Task: estimate the r²SCAN with HSE06 band edges result for ZrPt3/InGaP2(001) (remark: this method failed its lab check).
Answer: Schottky barrier to the conduction band 0.80 eV and Schottky barrier to the valence band 0.93 eV